Calculated properties

According to r²SCAN, trigonal K2HgF6 in P-3m1 has a nearest neighbours (Hg–F) of 2.08 Å and a nearest neighbours (K–F) of 2.77 Å.
At the r²SCAN level, Ho3Ni6Al2 in Im-3m shows a colour CIELAB (L*) of 85, a colour CIELAB (a*) of -1, a colour CIELAB (b*) of 11 and a colour CIELAB (C*) of 11.
According to r2SCAN+rVV10, monoclinic NbTe3 in P21/m has a plasma frequency of 1.52 eV, a rms Fermi velocity of 3.32 ×10⁵ m/s, a resistivity times mean free path of 73.7 ×10⁻¹⁶ Ω m², a lowest plasma frequency of 0.62 eV, a highest plasma frequency of 2.36 eV and a resistivity times mean free path along best axis of 31.5 ×10⁻¹⁶ Ω m².
At the r2SCAN+rVV10 level, orthorhombic Bi2OSF2 in Pmc21 shows a quadrupole coupling size (S) of 4.35 MHz and a highest NQR line (S) of 2.32 MHz.